Calculated properties

formula & space group & functional & remark & enthalpy of formation [eV/atom] \\
\hline
trigonal ordered Cs0.5K0.5ZnP & P-3m1 & WC & doubtful: it includes the strain energy of another functional's geometry & -0.4 \\